Computed values

* Rh3GeB (space group No. 127): DFT-r2SCAN elastic constant C11 296 GPa, elastic constant C12 207 GPa, elastic constant C13 150 GPa, elastic constant C33 445 GPa, elastic constant C44 69.2 GPa, elastic constant C66 95.9 GPa
* YGaAl2 (space group Cmcm): DFT-r2SCAN σ_abs/V for a small spherical nanoparticle in water at λ = 400–700 nm 11 μm²/μm³, σ_abs/V for a small spherical nanoparticle in water at λ = 700–1350 nm 5.6 μm²/μm³
* Pd8Ge2S (space group C2/m): DFT-r2SCAN σ_abs/V for a small spherical nanoparticle in water at λ = 400–700 nm 17 μm²/μm³, σ_abs/V for a small spherical nanoparticle in water at λ = 700–1350 nm 6.0 μm²/μm³
* BaSF6 (space group No. 5): DFT-HSE06 calculated band gap 6.1 eV
* C6H14CuN2O5 (space group No. 15): DFT-HSE06 calculated direct band gap 4.27 eV
* Sr2Au3GaGe4 (space group P-4m2): DFT-r2SCAN Ga quadrupolar coupling magnitude 23.8 MHz, highest pure quadrupole resonance frequency of gallium 11.9 MHz
* WTa2Te6 (space group No. 12): r2SCAN+rVV10 E_f -0.3 eV atom⁻¹
* PbRbPS4 (space group No. 19): r2SCAN+rVV10 ∂Eg/∂p -57.2 meV/GPa, calculated change in band gap per unit volumetric strain 1.12 eV, hydrostatic bulk modulus 19.5 GPa
* Ir3Te4S2 (space group No. 12): DFT-r2SCAN ρλ figure of merit along the worst transport axis 224 ×10⁻¹⁶ Ω m²
* PaCoON (space group No. 123): DFT-r2SCAN number of electrons in occupied 2p states per O atom 4.7, normalized first moment of the occupied O 2p projected density of states about EF -6.75 eV, number of electrons in occupied 2p states per N atom 3.9, normalized first moment of the occupied N 2p projected density of states about EF -5.02 eV
* VIrCaO6 (space group No. 15): DFT-r2SCAN E_coh (SOC) 5.40 eV atom⁻¹
* KZrF5 (space group P-1): DFT-r2SCAN energy above the ground-state hull 0.0 meV/atom, cohesive energy Ec 5.41 eV atom⁻¹, D_calc 3.91 g/cm^3
* BaAgCs2Br5 (space group No. 36): r2SCAN+SOC spin-splitting energy ΔE (VB) 3 meV, spin-splitting parameter α of the valence band 0.09 eV Å, spin splitting of the conduction band 0.00 meV
* CoNi3 (space group I4/mmm): DFT-r2SCAN E_f 0.0 eV atom⁻¹
* Zn2Au2Ag (space group No. 12): DFT-r2SCAN (remark: metallic, and in good metals electrons carry most of the heat) bulk/shear modulus ratio 4.25, longitudinal wave velocity 3.52 km/s, S-wave velocity VS 1.49 km/s, mean sound speed 1.68 km/s, Debye temperature 199 K, minimum lattice thermal conductivity 0.57 W/(m K)
* CaTiO3 (calcium titanate) (space group No. 99): DFT-r2SCAN mh* (ab plane) 1.0 m_0, hole eff. mass (c direction) 14 m_0
* Ga2TlRbF8 (space group No. 82): DFT-r2SCAN number of electrons in occupied 4p states per Rb atom 6.0, centre of gravity of the occupied Rb 4p states with respect to the top of the valence band -7.45 eV, number of electrons in occupied 6s states per Tl atom 1.9, centre of gravity of the occupied Tl 6s states with respect to the top of the valence band -1.14 eV, number of electrons in occupied 6p states per Tl atom 0.3, centre of gravity of the occupied Tl 6p states with respect to the top of the valence band -3.00 eV
* RbCdCrBr6 (space group P312): r2SCAN+U+rVV10 magnetization 0.12 T
* C10H17O2PS (space group C2): r2SCAN+rVV10 electron effective mass mn* (density of states) 2.5 m_0, effective conduction band density of states (300 K) 1e+20 cm⁻³, E_CB2 − E_CB1 0.26 eV, hole effective mass mp* 12 m_0, m*_DOS,h 10 m_0, valence-band effective DOS at 300 K 8.5e+20 cm⁻³
* La4SrTe6 (space group No. 63): r2SCAN+rVV10 ωp 2.10 eV, rms band velocity at the Fermi level 4.10 ×10⁵ m/s, product of electrical resistivity ρ and carrier mean free path λ 48.5 ×10⁻¹⁶ Ω m², lowest plasma frequency ωp 0.40 eV, largest principal plasma frequency 2.62 eV, best-axis ρλ 31.3 ×10⁻¹⁶ Ω m²
* BiCmBr6 (space group No. 5): DFT-HSE06 calculated direct band gap 4.41 eV, calculated band-gap energy (incl. SOC) 3.58 eV
* (ClF2)(BF4) (difluorochloronium tetrafluoroborate) (space group No. 14): r2SCAN+rVV10 shifted to the HSE06 gap real part of the refractive index at 589 nm with the electric field 10° off the a axis 1.43, refractive index at 589 nm for light polarized along b 1.49, RI at 589 nm (close to the ab-plane normal) 1.63
* TiRb3Br7 (space group No. 8): DFT-HSE06 calculated band gap 2.6 eV
* GaY2Se (space group No. 63): DFT-r2SCAN colour parameter L* 69, a* (CIELAB colour) -1, b* value 7, chroma (C*ab) 7